First-principles data

formula, space group, case, functional, ¹¹B Fermi contact term A_iso [MHz], dipolar hyperfine coupling T of ¹¹B (A∥ = a_iso + 2T) [MHz], boron-11 quadrupole coupling constant (QCC) [MHz], local spin population from Voronoi analysis [electrons]
BN, F-43m, "C on B's site next to C on N's site, charge +1, spin 1/2, about Cs symmetry, nucleus: B with 3 N at 1.55 to 1.59 Å and 1 C at 1.60 Å, 1.6 Å from the atom with the most spin, mean of 2 alike", DD-PBE0 on HSE06 geometries, -7.35, 2.85, -0.91, 0.012